Computed values

crystal, space group, method, bulk elastic modulus [GPa]
HfTaAs, Pnma, r²SCAN, 180
Y3Ni5Al19, Cmcm, r²SCAN, 108